Calculated properties

Formula & Symmetry & Method & CBM energy minus n-type Fermi-level pinning energy [eV] \\
\hline
GeSb$_{4}$S$_{8}$ & F$\bar{4}$3m, #216 & the study of doping limits (r2SCAN+rVV10, against HSE06's band edges) & 0.23 \\